[MACE-MPA-0 (machine-learned potential)] rhombohedral Rh4PdPt3O8 (R-3m): enthalpy of formation = -0.6 eV per atom
[DFT-PBEsol] InTaO3 (C2/m), (110) surface, 12.5 Å film: electron affinity χ = 3.9 eV
[DFT-HSE06] monoclinic Ti3TaAl4 (C2/m), neutral Ti_Al (site 2 of 2), 32-atom cell: density of states N(E) averaged over approximately EF ± 0.4 eV = 0.558 states/eV per atom
[DFT-HSE06] trigonal Sr2MgS3 (10-10) (P-3m1), 3.5 Å film: surface energy per unit area = 0.9 J/m^2
[DFT (LDA)] Y3RhZn2 (P4/mmm): density of states N(E) averaged over approximately EF ± 0.4 eV = 0.724 states/eV per atom
[DFT-HSE06] tetragonal BaLaFeO4 (I4mm), neutral Va_La, 35-atom cell: total spin magnetic moment of the cell = 22 μB, largest atomic spin magnetic moment = 3.840 μB
[DFT-r2SCAN] monoclinic AuCuSeS3 (P21/m): volume per atom = 21 A^3/atom
[DFT-HSE06] orthorhombic Cd3HgSe4 (Pmn21), As_Se (site 1 of 3), 1 in 16: theoretical largest Eg near the Fermi energy = 0.915 eV, theoretical E_LUMO − E_HOMO = 0.000 eV
[DFT-r2SCAN] Ba2TaRuO6 (P4/mmm), P substituting for O (next to 2 Ta), 1 in 24: density of states N(E) averaged over approximately EF ± 0.4 eV = 0.240 states/eV per atom, DOS spin polarization near EF = -65.50 %, total spin magnetic moment of the cell = 5 μB, largest atomic spin magnetic moment = 0.805 μB
[DFT-PBEsol] trigonal Rb6Te5Se (P31m): enthalpy of formation = -0.8 eV per atom
[SevenNet-l3i5 (machine-learned potential)] trigonal ScAl5N6 (P3m1), In_Al (site 1 of 5), 1 in 20: energy of substitution = 3.4 eV
[DFT-HSE06] hexagonal ScIrSn (10-10) (P-62m), 19.5 Å film (remark: doubtful: it includes the strain energy of another functional's geometry): surface energy per unit area = 1.7 J/m^2